Task: estimate the PBEsol result for AlCo₂B₂ in Cmmm.
Answer: total magnetic moment per atom 0.00 μB/atom

Q: What does r²SCAN give for TaCeN₃ in R3c?
A: The total magnetic moment per atom is 0.00 μB/atom.